DFT results

[r²SCAN+rVV10] amorphous magnesium hafnium zirconium oxide (Mg0.45Hf0.31Zr0.24O1.55) (remark: a learned potential made the glass): harmonic phonon specific heat at 500 K = 0.503 J/g·K, harmonic phonon specific heat at 600 K = 0.520 J/g·K
[r²SCAN+rVV10] amorphous boron silicon oxide (B0.59Si0.41O1.705) (remark: a learned potential made the glass): harmonic phonon specific heat at 100 K = 0.310 J/g·K, harmonic phonon specific heat at 150 K = 0.459 J/g·K, harmonic phonon specific heat at 200 K = 0.591 J/g·K, harmonic phonon specific heat at 250 K = 0.707 J/g·K, harmonic phonon specific heat at 300 K = 0.809 J/g·K, harmonic phonon specific heat at 400 K = 0.974 J/g·K